DFT results

crystal & symmetry & system & method & remark & result \\
\hline
monoclinic hafnium oxide & P2$_{1}$/c, #14 & Hf vacancy defect, net spin 1 μB at charge -3 and 0 μB at charge -4 & r2SCAN meta-GGA & one charge is never the lowest (negative U); such barriers missed their lab check, and real ones can be far lower & classical activation energy for electron capture at charge -3, from the CC diagram 0.59 eV \\
SrAg$_{2}$Ge$_{2}$ & I4/mmm, #139 & - & r2SCAN meta-GGA & not checked against measurements & total Fermi surface area, summed over both spins 19.2 Å⁻²; ⟨v$_{F}$⟩ 9.11 ×10⁵ m/s; g(E$_{F}$), electronic density of states per atom at the Fermi level 0.291 states/(eV atom) \\
bare RuAl (110) substrate & - & C atom (bonded to 3 H and C) of intact adsorbed HNEtMe, coverage 1.00 per nm² & r²SCAN ΔSCF on r²SCAN+rVV10 geometries & its lab check passed, but had no case like this & E$_{B}$(C 1s) (E$_{F}$ = 0, calibrated to one experimental line) 284.90 eV \\
gaseous YCl2(NEtMe) & - & name: dichloro(ethylmethylamido)yttrium & ωB97M-V//ωB97X-D3(BJ) & - & Y(5s) character of the attached electron's orbital at the anion's equilibrium geometry 43 %; Y(4d) character of the attached electron's orbital at the anion's equilibrium geometry 31 %; contribution from outside the free atoms' occupied shells to the extra electron's orbital in the optimised anion 23 %; r.m.s. radius of the attached electron's orbital in the geometry-optimised anion 2.3 Å \\
hydrogen-terminated Si(001)-2×1 surface with SB steps in the non-rebonded configuration & - & reaction GeH2(g) + H* → GeH3* (insertion in a surface bond) at a surface Si atom at a step's edge, 4.73 nm² cell & r²SCAN+rVV10 & - & ZPE contribution to the surface reaction barrier E$_{a}$, referenced to the adsorbed reactant -0.01 eV; ZPE correction to the apparent activation barrier, measured from the separated reactants 0.07 eV; change in the pre-reaction adsorption energy on including ZPE 0.08 eV; ZPE correction to the reaction energy, separated reactants → product 0.15 eV \\
interstitial Ru solute atom in hydrogenated amorphous silicon carbonitride SiCN:H (21% H) & - & charge +1, Fermi level at mid-gap, mean over cells' lowest sites & PBEsol on r²SCAN geometries & not checked against measurements; the glass is a bond-switching model; the guest binds to a flaw of the glass in some cells; the glass settled further in some cells; this method may prefer other sites & solution energy with bulk ruthenium as the reference state 1.77 eV; dissolution energy with respect to a free Ru atom -6.00 eV \\
hydroxylated α-Al$_{2}$O$_{3}$(0001) slab carrying 15.3 bridging OH groups per square nanometer of surface & - & surface O atom (bonded to 2 Al, and to Al of the adsorbate; level with the adsorbate-free surface's top heavy atom; one of 3 alike) beside the adsorbed product of the step O-H* + (O)2AlCl* → (O)3Al* + HCl (earlier: AlCl3 monomer binds at O-H and loses Cl as HCl, then the grafted group loses Cl as HCl to another O-H), coverage 0.73 per nm² & r²SCAN+rVV10 & the product may have lower forms & shortest O–Al bond 1.79 Å; longest O–Al bond length 1.88 Å; r(O_surf–Al_ads) 1.73 Å \\
GaN(10-10) surface with one OH on every surface Ga atom and one H on every surface N atom & - & etch step *Ga + *OH + HCl(g) + H2O(g) → *Ga-Cl + H2O(g) + H2O(g) (HCl turning OH into H2O, with H2O as the proton's relay), 0.99 nm² cell & rev-vdW-DF2//r²SCAN+rVV10 & not checked against measurements & activation barrier (from an intermediate) 0.29 eV; transition-state energy relative to the separated reactants -0.90 eV; ΔE‡_rev (adsorbed products → TS) 0.44 eV; effective activation energy E$_{a}$,eff (largest rise from any state to any subsequent state, desorption included) 0.80 eV \\
gas-phase dissociation C2H5I⁻ (in loosely held pieces) → CH2I + CH3⁻ & - & parent molecule: iodoethane & ωB97M-V//ωB97X-D3(BJ) & not checked against measurements & dissociation energy at 0 K 4.58 eV \\
4H-SiC(0001):OH (1 OH per top Si) & - & band of the O-H stretch of hydrogen-bonded OH bonded to Si (3 modes per cell) at the reacting site before the step O-H* + SiMe3(NMe2) → O-SiMe3* + HNMe2, 1.0 nm² cell & GGA-PBEsol & not checked against measurements; an idealized termination & infrared intensity per cell for polarization perpendicular to the surface 24 km/mol \\
tetragonal P4mm PbTiO$_{3}$(001) ferroelectric capacitor with Pt(001) electrodes under short-circuit boundary conditions & - & 13 cation planes thick, ending in PbO, fcc Pt strained to fit the film, abrupt single-domain model, at the interface that the polarization points away from & r²SCAN+rVV10 & not checked against measurements & height of the first electrode layer above the film's outermost cations 2.60 Å; buckling Δz of the first electrode plane 0.30 Å; area-normalized Bader charge of the adjacent half-electrode 0.85 e/nm²; mean Bader charge on the outermost oxygen atoms of the film -1.06 e; maximum height of the film's O atoms above its outermost cation plane 0.46 Å \\
clean W(110) & - & reaction [C4H10O3P]* + Mo(CO)6 → [C4H10O3P]Mo(CO)5* + CO at a full inhibitor layer of butylphosphonic acid (bound by BuPO3H2 → PC4H10O3* + ½ H2; 5.4 per nm²), less one molecule per cell,, 1.48 nm² cell & r²SCAN+rVV10 & not checked against measurements; the reference layer relaxed to a lower form; the separated products may be too high & ΔE$_{rxn}$ (separated reactants → separated products) 1.53 eV \\
tantalum (Ta) & Im-3m, #229 & free-standing (110) slab, 2.34 nm thick,, 10 atomic layers, 300 K, current along [1-1-1] & r2SCAN meta-GGA & not checked against measurements & G$_{ball}$/W 41.9 G₀/nm; specific ballistic conductance G$_{b}$/A 1.39 ×10¹⁵ S/m²; (G$_{bal}$/A)/(G$_{bal}$/A)_bulk 0.814; relative conductivity σ/σ$_{bulk}$ (constant-τ approximation, same τ for both) 0.659 \\
product complex for Si(OCH$_{3}$)$_{3}$(CH$_{2}$CH$_{2}$CH$_{3}$) + Si(NH$_{2}$)$_{4}$ → Si(NH$_{2}$)(OCH$_{3}$)$_{2}$(CH$_{2}$CH$_{2}$CH$_{3}$) + Si(NH$_{2}$)$_{3}$(OCH$_{3}$) in the gas phase & - & singlet; second reactant: a molecular model of an amino group; surface modeled: silicon nitride & ωB97X-D3(BJ) & - & Si-O internuclear distance for the bond broken in going from reactants to products 3.47 Å; MBO(Si–O) for the bond broken during the reaction 0.00; Si-N internuclear distance for the bond broken in going from reactants to products 3.77 Å; MBO(Si–N) for the bond broken during the reaction 0.00; silicon–nitrogen distance for the bond that the reaction forms 1.71 Å; Si-N MBO (bond formed on reaction) 1.26 \\
solid Os(C7H8)(C6H8) (C7H8 has SMILES Cc1ccccc1, C6H8 has SMILES C1=CCCC=C1) & - & molecular crystal, space group P-1, 2 formula units per primitive cell, hypothetical packing copied from the Ru analogue & rev-vdW-DF2 & - & D$_{calc}$ 2.370 g/cm^3; lowest zone-center optical phonon frequency 28 cm^-1 \\
BSG (Si$_{30}$B$_{8}$O$_{72}$, B:Si = 4:15) & - & reaction B-O + HF → B-F + H-O of one molecule with one B-O bond, at one 1.37 Å bond picked for a low transition state, with the attacked B bonded to 3 O, and the leaving O to 1 B and 1 Si at an angle of 124° to the bond, in the product & r²SCAN+rVV10 & the glass is a bond-switching model & attacked-B Bader charge 2.46 e; net atomic charge of the leaving O from Bader analysis -1.45 e; Bader charge of the molecule-derived F -0.85 e; net atomic charge of the transferred H from Bader analysis 0.66 e \\
graphite cut parallel to the (0001) plane & - & one impact of a neutral 14 eV Ar atom, incident at 45° from the normal, on a line that passes 1.42 Å from C at the top and 0.43 Å from C at the top, slab at 0 K, depths below the host's highest atom, negative above it & r²SCAN molecular dynamics & one trajectory, not a mean & depth coordinate of the projectile at time 47.4 fs -1.66 Å; depth coordinate of the projectile at time 59.7 fs -1.86 Å; depth coordinate of the projectile at time 71.8 fs -2.15 Å; depth coordinate of the projectile at time 83.9 fs -2.48 Å; depth coordinate of the projectile at time 107.9 fs -3.15 Å; depth coordinate of the projectile at time 119.9 fs -3.49 Å \\
H* on Ir(111) at an acac* precoverage of 1.9 nm⁻² & - & 1.61 nm² cell, acac: acetylacetonate & rev-vdW-DF2 & - & net Bader charge of the adsorbate -0.08 e; change in work function due to adsorption 0.04 eV; highest harmonic vibrational frequency of the adsorbate 2105 cm^-1 \\
tetragonal P4mm PbTiO$_{3}$(001) ferroelectric capacitor with Pd(001) electrodes under short-circuit boundary conditions & - & 17 cation planes thick, ending in PbO, fcc Pd strained to fit the film, abrupt single-domain model & RPBE on r²SCAN+rVV10 geometries & the same calculation in HSE06 missed its lab check & n-type Schottky barrier with polarisation pointing away from the interface 1.28 eV; n-type Schottky barrier with polarisation pointing towards the interface 0.55 eV; φ$_{Bp}$ at the interface where P points from the electrode into the film 0.48 eV; p-type Schottky barrier with polarisation pointing towards the interface 1.21 eV \\
normal-density amorphous SiO$_{2}$ generated by bond switching & - & one Kr atom & transition-state theory on PBE0-D3(BJ) on r²SCAN+rVV10 geometries & the same calculation in r2SCAN+rVV10 missed its lab check on average over such films; the glass is a bond-switching model; uncertain by an order of magnitude or more; this model of silica is too open, and so too permeable & base-10 logarithm of the dilute-gas permeability P in mol/(m s Pa) at 25 °C, median across 5 cells -41.0; base-10 logarithm of the dilute-gas permeability P in mol/(m s Pa) at 200 °C, median across 5 cells -31.2; base-10 logarithm of the dilute-gas permeability P in mol/(m s Pa) at 400 °C, median across 5 cells -26.2; base-10 logarithm of the dilute-gas permeability P in mol/(m s Pa) at 900 °C, median across 5 cells -21.2 \\
e + RuF(OH) → F + Ru(OH)+ + 2e (dissociative ionization, gas phase) & - & - & CCSD(T)//ωB97X-D3(BJ) & not checked against measurements & thermodynamic energy threshold E$_{thr}$ at 0 K 12.86 eV \\
Ti$_{3}$AlC(001)/m-HfO$_{2}$(001)/Ti$_{3}$AlC(001) stack & - & Al atom (bonded to 1 O at 1.87 Å and 8 Ti at 2.76 to 3.04 Å; in the electrode's outer plane) in a stack & LAK ΔSCF on r²SCAN geometries & atoms' shifts narrowly missed their lab check; one small model of the interface; the stack's own moments are left out; the frozen core made Al's shifts 12% off in test molecules & Al 2p binding energy shift relative to the average peak position in the electrode interior 0.44 eV \\
Ti-doped InGaZnO$_{4}$ (R3m, 4% of Ga sites, 4.9×10²⁰ cm⁻³) & - & crystal with Ga and Zn in separate layers, periodic array of neutral dopants, at the undoped r2SCAN lattice, no spin-orbit coupling & TASK on r²SCAN geometries & not checked against measurements & mean energy of the second-lowest Ti d level in the conduction band (above the valence band edge) 4.10 eV; bottom of the second-lowest Ti d level in the conduction band (above the valence band edge) 3.99 eV; top of the second-lowest Ti d level in the conduction band (above the valence band edge) 4.35 eV; filling of the second-lowest Ti d level in the conduction band 0.0 %; share on Ti of the second-lowest Ti d level in the conduction band 67 % \\
clean Cu(111) & - & O atom (in CO; bonded to C) of the adsorbed product of the step Mo(CO)6 → Mo(CO)5* + CO*, coverage 1.14 per nm² & r²SCAN+rVV10 & the product may have lower forms & O-C bond distance 1.17 Å; height relative to the topmost heavy atom of the surface before adsorption 2.6 Å \\